Calculated properties

1. OH adsorbed on Si(100)-(2×1), with one H on each dimer atom, coverage 0.85 per nm², intact: RPBE-D3//r2SCAN+rVV10 (remark: not checked against measurements; a bond of the surface opens) adsorption energy E_ads (negative = exothermic) -2.42 eV
2. Cl at a Σ = 5 (001) twist boundary in fcc Ir, one solute per 0.74 nm² of boundary area: r²SCAN (remark: this method missed its lab check) minimum segregation energy over all sites, relative to a substitutional site in bulk Ir (negative if bound) -2.05 eV
3. α-cristobalite SiO2(101) with 4.9 NH2 per nm², C atom (in C9H24HfN3; bonded to 3 H and N; one of 3 alike) of the adsorbed product of the step N-H* + Hf(NEtMe)4 → N-Hf(NEtMe)3* + HNEtMe, coverage 0.61 per nm²: PBEsol ΔSCF on r2SCAN+rVV10 geometries (remark: not checked against measurements; one of several forms of this termination; the surface is metastable, as it has a lower form; the product may have lower forms) EB(C 1s) − EB(C 1s of C bonded to 3 H and one N in gaseous TEMAH) -0.97 eV
4. gaseous ZrCp(NH2), name: amido(cyclopentadienyl)zirconium: binary-encounter-Bethe (BEB) theory on Hartree-Fock orbitals with an ωB97M-V threshold (remark: not checked against measurements; Hartree-Fock's electronic state may differ from DFT's) Maxwell-averaged electron ionisation rate coefficient ⟨σv⟩ at Te = 2 eV 2.5e-15 m³/s, Maxwell-averaged electron ionisation rate coefficient ⟨σv⟩ at Te = 3 eV 1.1e-14 m³/s, Maxwell-averaged electron ionisation rate coefficient ⟨σv⟩ at Te = 5 eV 4.4e-14 m³/s, Maxwell-averaged electron ionisation rate coefficient ⟨σv⟩ at Te = 10 eV 1.7e-13 m³/s
5. amorphous indium gallium zinc oxide with an atomic ratio of In:Ga:Zn = 3:1:1, nearest metal to an H on metal at an O vacancy holding one H (charge -1; with two electrons trapped on metals): HSE06 ΔSCF on r2SCAN geometries (remark: not checked against measurements; a learned potential made the glass; most sites may ionize in a larger cell; most sites are probably less stable than at charge +1) Zn 2p ΔBE spread (1σ over the 5 selected sites that are Zn) 0.49 eV
6. clean (110) surface of molybdenum, tricarbonyl(trimethylenemethane)ruthenium adsorbed on a full inhibitor layer of ethanol (bound by EtOH → C2H5O* + ½ H2; 5.9 per nm²), less one molecule per cell,, 1.54 nm² supercell: rev-vdW-DF2//r2SCAN+rVV10 (remark: not checked against measurements; it binds more strongly between the inhibitors; the reference layer relaxed to a lower form) molecular E_ads, negative for exothermic adsorption -0.10 eV
7. CH3C(O)CHCCH2/ScSi(010) (Sc/Si-terminated, axis convention c < a < b): r2SCAN+rVV10//rev-vdW-DF2 (remark: the same calculation in rev-vdW-DF2 missed its lab check; the program warned about an electronic state) E_ads (negative if bound) -3.95 eV, energy of formation from CH4(g), H2O(g) and H2(g) 4.17 eV
8. amorphous indium zinc oxide (1:3 In:Zn) with one O replaced by N, O position with first-shell Zn at 1.99, 2.02 Å and In at 2.13, 2.30 Å in the undefected host, EF at the CB minimum, (1/2)N2 and (1/2)O2 as energy references: DD-PBE0 (remark: a learned potential made the glass; not checked against measurements, and a related check on crystals missed; a single hole may be bound too weakly; one site in one model) defect formation energy, q = 0 4.87 eV
9. antipolar orthorhombic (Pbca) ZrO2 with Al on 9.38% of the cation sites and V on 9.38% of the cation sites, stress-free, one quasi-random Zr26Al3V3O64 cell: HSE06 on r2SCAN+rVV10 geometries (remark: not checked against measurements; the polar phase is strongly distorted) E_HOMO − E_HOMO(polar Pca2_1 phase), anion-aligned 0.18 eV, conduction-band-minimum shift from the polar Pca21 phase's value, anion-aligned 0.03 eV
10. H segregant at the Ta-terminated Mo(110)/WC-type TaN(0001) coincidence interface, A = 1.05 nm² per solute, coincidence lattice of 15:14 surface meshes, azimuthal rotation 0.4°, TaN strained by 1.4% and -0.7%: r²SCAN (remark: this method missed its lab check; an idealized interface, with no sites tried inside the TaN; the host has moments that may be an artifact) ΔW_sep per solute atom (Rice-Wang), solute on the Mo fracture surface, negative for embrittlement -0.57 eV, change in work of separation per unit area (solute on the Mo fracture surface) -0.09 J/m2
11. hexagonal Zr4Al3 (P6/mmm), interstitial Zr: RPBE + transition-state theory with r2SCAN vibrations (remark: the same calculation in r2SCAN missed its lab check on diffusion in compounds; its lowest form is Zr on Al's site plus Al interstitial; a lower path may exist) log₁₀(Dd / cm² s⁻¹) of the defect itself at 300 °C, perpendicular to the c axis -8.0
12. cubic Al (Fm-3m), substitutional Ti-Ti pair on Al sites, 108-site supercell, pair separation 3.85 Å, lattice-site separation 3.99 Å, 4 common host neighbors: r²SCAN V_rel(pair) − ΣV_rel(isolated defects) -0.3 Å3, greatest distance moved by a host atom 0.04 Å, Bader charge on Ti 0.92 e, closest Ti-Al contact 2.79 Å, displacement of Ti from the ideal lattice site 0.07 Å
13. amorphous In-Ga-Zn oxide (In:Ga:Zn = 1:1:2), O atom (of a hydroxyl; neighbours Ga at 1.88 Å (which has 4 O), Zn at 2.04 Å (4 O); H at 0.981 Å; 0.98 Å from the defect) at interstitial H (charge +1; as a hydroxyl; nearest metals Ga at 2.3 Å, Zn at 2.4 Å, Ga at 2.7 Å, Zn at 2.9 Å and Ga at 3.6 Å): LAK on r2SCAN geometries (remark: such values missed their lab check; a learned potential made the glass) ¹⁷O NMR quadrupolar coupling parameter C_Q 7.16 MHz, ηQ 0.67
14. gas-phase dissociative ionization e⁻ + Hf(MeCp)(NMe2) → Hf(MeCp)⁺ + NMe2 + 2 e⁻: PBE0-D3(BJ)//ωB97X-D3(BJ) (remark: not checked against measurements; a ground state's spin is unsure) thermochemical threshold at 0 K 9.56 eV
15. gas-phase reaction MoH2Cp2 + HOSiH2OSiH2OH → MoH(OSiH2OSiH2OH)Cp2 + H2, path: proton relay through the neighboring OH; second reactant: a molecular model of a pair of neighbouring silanols; surface modeled: silica: ωB97M-V//ωB97X-D3(BJ) transmission coefficient κ (Eckart tunneling, highest TS, 100 °C) 1.3, transmission coefficient κ (Eckart tunneling, highest TS, 200 °C) 1.2, transmission coefficient κ (Eckart tunneling, highest TS, 300 °C) 1.1, transmission coefficient κ (Eckart tunneling, highest TS, 400 °C) 1.1
16. amorphous indium gallium zinc oxide with an atomic ratio of In:Ga:Zn = 2:1:2, O atom (bonded to 2 In and 1 Zn; 1.58 Å from the defect) at interstitial H (charge +1; as a hydroxyl; nearest metals In at 2.5 Å, In at 2.7 Å, In at 2.8 Å, Zn at 2.8 Å and In at 2.9 Å): HSE06 on r2SCAN geometries (remark: such values missed their lab check; a learned potential made the glass; includes a lasting rearrangement of the glass; the sign means little, as η is near 1) ¹⁷O NMR quadrupolar coupling parameter C_Q 4.87 MHz
17. Zr adatom on the mixed Al–Zr termination of L1_2-type Al3Zr(111), ideal truncation of the bulk crystal: RPBE + transition-state theory with r2SCAN vibrations (remark: the same calculation in r2SCAN missed its lab check on pure metals' adatoms; its lowest form is Zr on Al's site plus Al adatom; uses lower magnetic states in which it wasn't relaxed) log10 of the single-defect diffusivity in cm² s⁻¹ at 300 °C -8.3, log10(δD_s / cm³ s⁻¹) at 100 °C, stoichiometric crystal -50.8, log10(δD_s / cm³ s⁻¹) at 300 °C, stoichiometric crystal -36.3, log10(δD_s / cm³ s⁻¹) at 400 °C, stoichiometric crystal -32.2
18. NO⁻ + Co(CO)(N2) fragmentation channel in DEA to gaseous Co(CO)(NO)(N2): PBE0-D3(BJ)//ωB97X-D3(BJ) (remark: not checked against measurements; the double hybrid and the other functionals disagree) thermochemical threshold at 0 K 1.49 eV
19. isolated surface vacancy on fcc-Cu(210), ideal truncation of the bulk crystal: r2SCAN + transition-state theory with r2SCAN vibrations (remark: this method missed its lab check on pure metals' adatoms; this ideal face wouldn't be stable in equilibrium) log10[Dd (cm²/s)] along [001] at T = 300 °C -7.2
20. non-crystalline InGaZnO4, In atom (neighbours O at 2.00, 2.05, 2.09 and 2.21 Å; nearest metal Zn at 2.96 Å; 2.36 Å from the defect) at an O vacancy (charge +2; the missing O was bonded to 3 In and 1 Zn; nearest metals In at 2.2 Å, Zn at 2.3 Å, In at 2.4 Å, In at 2.6 Å and Ga at 3.1 Å): r²SCAN (remark: not checked against measurements; a learned potential made the glass; without the cell's charged background, about 0.2 eV higher per unit of positive charge; with the core hole its sign may differ) initial-state In 1s core-level binding energy shift relative to the In average in the defect-free film 0.78 eV, ΔEB(In 1s, initial state) with respect to the same site in the defect-free cell 0.96 eV
21. the gas-phase dissociative electron attachment e⁻ + Si(vinyl)Cl2 → SiCl2 + C2H3⁻: B2GP-PLYP-D3(BJ)//ωB97X-D3(BJ) (remark: not checked against measurements) thermochemical threshold at 0 K 1.83 eV
22. 4H-SiC, H interstitial paired with a N interstitial, N↑ − N↓ equivalent to 1 μB at q = +1 and 0 μB at q = 0: HSE configuration-coordinate difference ΔQ between the q = +1 and q = 0 equilibrium geometries 0.70 amu^½ Å, peak atomic displacement for the +1/0 charge-state pair 0.06 Å
23. O replacing N at the (11-21) twin boundary in TaN with the WC structure, one solute per 0.66 nm² of boundary area: RPBE (remark: not checked against measurements) E_seg at the most stable segregation site, relative to a substitutional site in bulk TaN (negative if bound) -0.62 eV
24. polar Pca2₁ phase of Hf0.5Zr0.5O2 with 3.12 cat.% Cd and compensating vacancies on 1.56% of O sites, stress-free, one Zr16Hf15CdO63 SQS, monodomain, 1 = long axis, 3 = polarization direction with fluorite as the nonpolar reference: HSE (remark: not checked against measurements) piezoelectric constant e33 -1.14 C/m2, piezoelectric constant e31 -1.67 C/m2, piezoelectric constant e32 -1.52 C/m2, piezoelectric constant e15 -0.25 C/m2, piezoelectric constant e24 0.55 C/m2
25. gas-phase electron-impact dissociative ionization e + SnFBr3 → SnFBr2⁺ + Br + 2e: ωB97M-V//ωB97X-D3(BJ) (remark: not checked against measurements) thermochemical threshold at 0 K 11.61 eV
26. amorphous indium gallium oxide (3:1 In:Ga) with one O replaced by F, mean of 4 sites, defect anion surrounded by 2 In and 1 Ga, Fermi energy at the conduction band edge, with respect to 1/2 F2 and 1/2 O2: HSE (remark: a learned potential made the glass; not checked against measurements; some sites trap no further electrons; some of its traps are shallow in r2SCAN, and may ionise in a larger cell) defect formation energy, q = -1 1.84 eV
27. amorphous Al2O3 on ZnO(11-20), O atom (bonded to 1 Al at 1.81 Å and 3 Zn at 2.01 to 2.11 Å; 0.5 Å into the ZnO from the interface) in a stack: PBEsol ΔSCF on HSE06 geometries (remark: atoms' shifts narrowly missed their lab check; one small model of the interface) core-level shift (CLS) of O 1s from its mean binding energy at interior sites of the ZnO 0.54 eV, ΔEB(O 1s, initial state) relative to the ZnO interior mean 0.22 eV, electronic relaxation contribution to the O 1s BE shift from the average over interior oxygen atoms of the ZnO 0.32 eV
28. orthorhombic LuCu2 (Imma), r2SCAN-optimized geometry with lattice parameters a < b < c: LAK + Boltzmann transport with a constant mean free path (remark: not checked against measurements) orbital MR (B ⊥ I, Bλ = 100 T nm, three-axis average) 3.0 %, orbital MR (B ⊥ I, Bλ = 1000 T nm, three-axis average) 63 %, longitudinal orbital MR (three-axis average, field × mean free path = 100 T nm) 1.5 %, longitudinal orbital MR (three-axis average, field × mean free path = 1000 T nm) 24 %
29. hydroxylated monoclinic ZrO2(001) surface (7.5 bridging OH/nm²), Cl atom (in ClMoO2; bonded to Mo; accepting an H bond from O) of the adsorbed product of the step O-H* + MoO2Cl2 → O-MoO2Cl* + HCl, θ = 0.93 nm⁻²: r2SCAN on r2SCAN+rVV10 geometries (remark: the product may have lower forms) ground-state QTAIM charge of Cl -0.58 e, Cl Bader charge (core-hole state, incl. hole charge) 0.07 e, Bader electron gain ΔN of the adsorbate in response to core ionization (overestimates the transferred charge) 0.26
30. dissociative attachment process e + MnOF → O + MnF⁻ in the gas phase: r2SCAN-D4//ωB97X-D3(BJ) (remark: not checked against measurements) thermochemical threshold at 0 K 3.34 eV
31. the reactant complex of the gas-phase reaction Si(CH3)2(N(CH3)2)2 + Si(OH)(OSiH3)3 → Si(CH3)2(N(CH3)2)(OSi(OSiH3)3) + HN(CH3)2, singlet; second reactant: a molecular model of a lone silanol; surface modeled: silica: ωB97X-D3(BJ) entropy minus the summed entropies of the isolated reactants, all at 1 bar and 298 K -206.1 J/(mol K), Hirshfeld group charge Q of the atoms originating from the first reactant 0.17 e
32. the reaction cyclo[CCCH2CHCHCHCHCH]* → cyclo[CCCH2CCHCHCHCH]* + H* on Al/Ir-terminated IrAl(110): r2SCAN+rVV10//rev-vdW-DF2 (remark: the same calculation in rev-vdW-DF2 missed its lab check) activation energy (Ea) relative to the adsorbed reactant state 1.23 eV